TPSS gives the (0001) surface of alpha-quartz SiO2 (P3221) (9.1 Å film) an ionization potential of 8.41 eV. In experiments on SiO2 (amorphous), the ionisation energy is 9.4 eV.